amorphous HfO<sub>2</sub> surface with an OH density of 6.7 nm⁻², reaction O-H* + LaCp3 → O-La(C5H5)2* + CpH (LaCp3 = tris(cyclopentadienyl)lanthanum) at a full inhibitor layer of aniline (bound by aniline + OH* → C6H6N* + H2O; 4.2 per nm²), A = 1.19 nm², P = 10 Pa | transition-state theory on optB88-vdW//r²SCAN+rVV10 (remark: not checked against measurements; a surface atom is drawn up, over an unknown barrier; an unconfirmed saddle; one patch of a glass that a learned potential made; with estimated vibrations) | log10 of the rate constant of the reaction from the adsorbed state in s⁻¹ (250 °C): -12.1